Calculated properties

crystal  space group  case  theory  remark  result
Ga4Zn3Mg3N8  C2  at the lattice parameters of Mg3Zn3Al4N8  GGA-PBEsol  -  hole effective mass (harmonic mean over directions) 1.145 m0
ordered Ge0.5Si0.5O2  P2_1  -3.6% biaxial strain in (100), no Poisson relaxation  GGA-PBE  doubtful  hole effective mass (harmonic mean over directions) 2.689 m0
ordered ZnSe0.25Te0.75  Pmm2  -  DFT-LDA  -  hole effective mass (harmonic mean over directions) 0.194 m0; Hill-averaged shear modulus GH 27.37 GPa; VRH-averaged elastic modulus E 71.03 GPa; isotropic Poisson ratio (VRH) 0.298; polycrystalline longitudinal sound velocity 4.048 km/s
Cs2CdSeSO6  R3m  at 3 GPa  GGA-PBEsol  doubtful  hole effective mass (harmonic mean over directions) 2.281 m0
Ge2TeSe  -  sheet, -1% uniaxial strain along a shortest lattice vector  GGA-PBE  -  hole effective mass (harmonic mean over directions) 0.213 m0; strain-induced change in total energy 0.503 meV atom⁻¹; uniaxial stress as force per unit width (positive for tension) -0.339 N/m
InPS4  I-4  external pressure of 4 GPa  PBEsol+D3(BJ)  -  hole effective mass (harmonic mean over directions) 0.748 m0
GaAlN2  Pmn21  -  GLLB-SC  -  hole effective mass (harmonic mean over directions) 0.615 m0
boron nitride (BN)  P-6m2  (0001) in-plane biaxial strain of +4.5%  GFN1-xTB (tight binding)  doubtful  hole effective mass (harmonic mean over directions) 2.056 m0